According to HSE06, an ultrathin sheet of MoWS2Se2 (in-plane strain εxx = εyy = +2.25%) has a calculated widest gap near the Fermi level of 1.887 eV and a calculated gap between filled and empty levels of 1.887 eV.
According to PBEsol, the point defect Br(Se) (site 2 of 3) in a sheet of W3Se5S (on 1 of 20 sublattice sites) (remark: doubtful) has a net spin moment of the cell of 0.416 μB and a largest spin moment on one atom of 0.056 μB.
According to LDA, NbTaY2O8 [#71] has a mean electron mass of 1.00 electron masses.
According to PW91, a sheet of MnBi2Se2Te2 [R-3m] (1 layer) has a net moment of 0.71 μB per atom.
When NaNbO3 (perovskite, Pbcm) is measured, the band gap is 3.3 eV. According to r²SCAN0, tetragonal NaNbO3 [P4/mbm] has a calculated band gap of 4.02 eV.
At the HSE06@PBE level, a ZnCdTe2(11-20) slab [#160] (thickness t = 6.8 Å) shows an electron affinity of 3.49 eV.
At the r2SCAN level, the point defect P(Si) (3-fold site) in silicon carbide [#12] (on 1 of 36 sublattice sites) shows a lattice constant a of 10.10 Å, a lattice constant b of 3.085 Å, a lattice constant c of 5.603 Å, a mean distance from the doped site to its 3 nearest neighbours of 1.891 Å and a change in volume per atom of -0.414 %.
According to PBEsol+D3(BJ), the point defect Bi(Se) in BeCdSeTe [#156] (on 1 of 9 sublattice sites) (remark: doubtful: the moment doesn't fit the electron count, so bands are partly filled on this k-mesh) has a net spin moment of the cell of 0.749 μB and a largest spin moment on one atom of 0.247 μB.
At the PBEsol level, the point defect Vac(Ca)^× in calcium chloride [#225] (supercell size: 24 atoms, chemical potential limit: Cl-rich) (remark: doubtful) shows a defect formation energy of 1.92 eV.
According to PBEsol, a neutral Ir-on-Co antisite in IrCoNiAl3 [P4mm] (24-atom cell) has a mean outward shift of the defect site's first shell of neighbours of 0.033 Å and a largest shift of a host atom of 0.062 Å.
According to HSE06@PBE, Ag2Na3F5 [#71] has a calculated band gap of 2.84 eV.
At the PBE level, CuSrO2 [#63] shows a density of states within about 0.2 eV of the Fermi level of 0.176 states/eV per atom.
At the RPBE level, a NiTiSi4(11-20) slab [#166] (thickness t = 7.3 Å) shows a density of states within about 0.2 eV of the Fermi level of 0.475 states/eV per atom.
According to LDA, the (001) surface of NiB [Cmcm] (7.5 Å film) (remark: doubtful: it includes the strain energy of another functional's geometry) has a surface energy of 3.04 J/m².
At the PBEsol level, the point defect Vac(P)^× (next to 2 Ga and 2 In) in AlGa2In2P5 [#8] (30-atom simulation cell, with respect to the elemental phases) shows a defect formation energy of 2.74 eV.
At the PBE+D3 level, a neutral S-on-Sb antisite (next to 2 S and 4 Te) in a sheet of Sb4S3Te3 (20-atom cell, from the pure elements) (remark: doubtful: it includes the strain energy of another functional's geometry) shows a defect formation energy of 1.08 eV.
At the r²SCAN+D3(BJ) level, Cl substituting for S in HfSSe [P21/m] (1 in 8) shows a substitution energy of 0.09 eV.
At the PBE+D3(BJ) level, a neutral S interstitial in WSSe [P-6m2] (36-atom cell, from the pure elements) shows a defect formation energy of 1.59 eV.
At the PBEsol level, Al3Cu4 [#12] shows a density of states within about 0.2 eV of the Fermi level of 0.254 states/eV per atom.
According to LDA, the point defect H(i)^× in potassium perrhenate [#15] (24-atom simulation cell, with respect to the elemental phases) (remark: doubtful: it includes the strain energy of another functional's geometry) has a defect formation energy of 0.85 eV.
At the PBEsol level, the point defect Au(Mn)^× in AlAuFeMn [#216] (32-atom simulation cell) shows a density of states within about 0.4 eV of the Fermi level of 0.552 states/eV per atom, a spin polarisation near the Fermi level of 5.12 %, a net spin moment of the cell of 36.67 μB and a largest spin moment on one atom of 3.049 μB.
According to PET-OMat-S (machine-learned potential), the point defect N(C) (5-fold site) in hafnium monocarbide [#186] (on 1 of 16 sublattice sites) (remark: doubtful: it relaxed to a cell whose proportions differ from the given one's by over 8%) has a substitution energy of -2.68 eV.
According to rVV10, the point defect Se(Pd)^× in orthorhombic palladium diselenide (supercell size: 24 atoms, chemical potential limit: Se-rich) has a defect formation energy of 1.11 eV.
According to PBE, a neutral H interstitial in WMoS2Te2 [P-6m2] (24-atom cell) (remark: doubtful) has a net spin moment of the cell of 0.000 μB and a largest spin moment on one atom of 0.000 μB.